Simulation summary

Task: estimate the GGA-PBEsol result for MnNi$_{5}$Sb (P4/mmm).
Answer: lattice parameter along the a axis 3.521 angstrom and c 7.155 angstrom